DFT results

α-caesium chloride; TDDFT on the F centre (PBE0, in an embedded cluster); mean F-center absorption energy (TDDFT) 2.43 eV; photon energy hν of the lowest F-centre band component (TDDFT) 2.43 eV; splitting of the F-center band components at the TD-DFT level 0.00 eV